Formula	Space group	Theory	Result
C10H7CuN7O	P-1, No. 2	r2SCAN+rVV10 shifted to the HSE06 gap	direct absorption edge (α = 1 μm⁻¹) 3.81 eV; calculated absorption edge offset above E_g 0.01 eV; direct absorption edge (α = 10 μm⁻¹) 6.29 eV; optical absorption coefficient for vertical transitions at a wavelength of 589 nm 0.00 per μm; η_max of an ideal 0.5 μm thick solar cell (direct transitions only) 0.1 %
Na4CrRh3S8	R-3m	DFT (r2SCAN)	NN Rh–S separation 2.39 Å; NN Cr–S separation 2.43 Å; NN Na–S separation 2.82 Å
Zn2IrSr2	C2/m, No. 12	DFT (r2SCAN)	position of the reflectivity dip 700 nm; reflectance at the dip 48 %
Cs3RhBr6	C2/m	DFT (r2SCAN)	r2SCAN E_g w/o SOC 1.96 eV
Al2CuRh4Ni	P4/mmm, No. 123	DFT (r2SCAN)	elastic shear modulus 94.8 GPa; tensile modulus 248 GPa; Poisson's ratio (μ) 0.31; ρ_calc 9.45 g/cm3; K 217 GPa; elastic anisotropy (universal index) 0.94
Sn2IrRhSr	P4/nmm, No. 129	DFT (r2SCAN)	bulk modulus K 109 GPa
Pd4CoSc5	P4/mmm, No. 123	DFT (r2SCAN)	occupation n_3d per Sc atom 1.8; E_F-referenced center of mass of the occupied Sc 3d partial DOS -2.29 eV; occupation n_3d per Co atom 7.9; E_F-referenced center of mass of the occupied Co 3d partial DOS -2.03 eV; occupation n_4d per Pd atom 9.3; E_F-referenced center of mass of the occupied Pd 4d partial DOS -3.69 eV
Na4La3NpTe8	R-3m	r2SCAN+rVV10	occupation n_5s per Te atom 1.7; centre of gravity of the occupied Te 5s states with respect to the top of the valence band -10.33 eV; occupation n_5p per Te atom 4.7; centre of gravity of the occupied Te 5p states with respect to the top of the valence band -1.93 eV
Sn2AgGeTe4	P2/m, No. 10	r2SCAN+rVV10	V/N 28 A^3/atom
Al2La2GeS8	Cmc21, No. 36	DFT (r2SCAN)	Bader partial charge averaged over La sites 2.01 e; Bader partial charge averaged over Al sites 2.35 e; Bader partial charge averaged over Ge sites 1.45 e; Bader partial charge averaged over S sites -1.27 e
Zn2ZrHf	Fm-3m, No. 225	DFT (r2SCAN)	absorption cross section per unit volume of a small sphere in water from 400 to 700 nm 13 μm²/μm³; absorption cross section per unit volume of a small sphere in water from 700 to 1350 nm 4.3 μm²/μm³
TlO2H	Pmn21, No. 31	r2SCAN shifted to the HSE06 gap	index of refraction for a-polarized light (589 nm) 2.44; n_b(589 nm) 2.47; c-axis refractive index at 589 nm 2.37
SrTiSi2O7	C2	DFT (r2SCAN)	Bader partial charge averaged over Sr sites 1.65 e; Bader partial charge averaged over Ti sites 2.43 e; Bader partial charge averaged over Si sites 3.32 e; Bader partial charge averaged over O sites -1.53 e
Cu2AsTe4	P-42m, No. 111	r2SCAN+rVV10	occupation n_3d per Cu atom 9.7; E_F-referenced center of mass of the occupied Cu 3d partial DOS -2.82 eV; occupation n_4s per As atom 1.7; E_F-referenced center of mass of the occupied As 4s partial DOS -11.90 eV; occupation n_4p per As atom 3.1; E_F-referenced center of mass of the occupied As 4p partial DOS -4.68 eV
ZnAuPtMn	I-4m2, No. 119	DFT (r2SCAN)	occupation n_3d per Mn atom 5.5; E_F-referenced center of mass of the occupied Mn 3d partial DOS -3.45 eV; occupation n_5d per Pt atom 9.3; E_F-referenced center of mass of the occupied Pt 5d partial DOS -3.49 eV; occupation n_5d per Au atom 9.7; E_F-referenced center of mass of the occupied Au 5d partial DOS -5.39 eV
Y4SiSeS2	P2/m	DFT (r2SCAN)	stiffness matrix element C46 21.2 GPa
RhGaMgO4	P4122, No. 91	DFT (r2SCAN)	dE_g/dP 12.0 meV/GPa; calculated volumetric deformation potential of the energy gap -2.40 eV; calculated dE_g^dir/d ln V -2.40 eV; K 201 GPa
CaLa3As4	Pm-3m	r2SCAN+rVV10	Bader partial charge averaged over Ca sites 1.44 e; Bader partial charge averaged over La sites 1.67 e; Bader partial charge averaged over As sites -1.61 e
Na5Ca2AlP4O16	Cc, No. 9	DFT (r2SCAN)	stiffness matrix element C44 35.3 GPa; stiffness matrix element C55 35.0 GPa; stiffness matrix element C66 30.2 GPa; stiffness matrix element C15 6.3 GPa; stiffness matrix element C25 12.8 GPa; stiffness matrix element C35 -11.8 GPa
Zr2CSe	R3m, No. 160	DFT (r2SCAN)	ħω_p (intraband, unscreened) 1.71 eV; lowest bare plasma energy over all polarisations 1.35 eV; first (lowest) plasmon energy 19.66 eV; solar absorptance of an opaque sample 53 %; daylight transmittance of a 10 nm film 37 %; hyperbolic bandwidth 0.00 eV
PtC6N4H12Cl2	P-1, No. 2	r2SCAN+SOC	spin-splitting energy ΔE (VB) 0.00 meV; α (VB spin splitting) 0.00 eV Å; spin splitting of the conduction band 0.00 meV; conduction-band spin-splitting coefficient α 0.00 eV Å
RuZn3	I4/mmm	DFT (r2SCAN)	optical reflectivity R at 450 nm 49 %; optical reflectivity R at 550 nm 46 %; optical reflectivity R at 633 nm 46 %; optical reflectivity R at 650 nm 47 %
Ga2Au4CuCa	R-3m, No. 166	DFT (r2SCAN)	ħω_p (intraband, unscreened) 6.26 eV; lowest bare plasma energy over all polarisations 4.09 eV; first (lowest) plasmon energy 11.69 eV; localized surface plasmon resonance quality factor −ε_1/ε_2 at 633 nm 0.89; solar absorptance of an opaque sample 28 %; daylight transmittance of a 10 nm film 31 %
AlCuLaSrO5	Pbcm, No. 57	r2SCAN+U	occupation n_3p per Al atom 0.7; centre of gravity of the occupied Al 3p states with respect to the top of the valence band -3.74 eV; occupation n_2p per O atom 5.1; centre of gravity of the occupied O 2p states with respect to the top of the valence band -2.61 eV